First-principles data

Calculations on a C atom (in C8H19HfN2O2; bonded to 3 H and C; C-C 1.49 Å) of the adsorbed product of the step O-Hf(NEtMe)3* + AcOH → O-Hf(NEtMe)2(OAc)* + HNEtMe (earlier: Hf(NEtMe)4 binds at O-H and loses NEtMe as HNEtMe) on α-cristobalite SiO$_2$(101) surface with 4.9 single silanol groups per nm² (at a coverage of 0.61/nm²) with r2SCAN on r2SCAN+rVV10 geometries (remark: the product may have lower forms) yield a ground-state partial charge on C from Bader analysis of 0.00 e, a Bader charge on core-ionised C, counting the hole's positive charge of -1.10 e and a change in adsorbate Bader electron population from the ground state to the core-hole state (overestimates electron transfer) of 0.06.